First-principles data

r²SCAN+rVV10 with HSE06 band edges predicts that a N_Se center in In2Se3 (indium sesquiselenide) (Cc, No. 9) (Wyckoff position 4a (0.14, 0.27, 0.9)) (remark: further charges may be stable) has a number of unpaired electrons (q = 0) of 1 and a number of unpaired electrons (q = -1) of 0.00.
r²SCAN+rVV10 with HSE06 band edges gives a Sb_In center in ordered In0.75Al0.25Sb (I-42m, No. 121) (Wyckoff position 4d (0, 0.5, 0.25)) (remark: further charges may be stable) a number of unpaired electrons (q = +2) of 0.00, a number of unpaired electrons (q = +1) of 1 and a number of unpaired electrons (q = 0) of 0.00.